Simulation summary

A (041)-oriented surface of Ga3IrNi2 (Cmmm) (without spin polarization) was studied in r²SCAN, where its WF equals 4.74 eV. A (0001)-oriented surface of In2Te (P-3m1) was studied in r²SCAN+rVV10, where its WF equals 3.81 eV.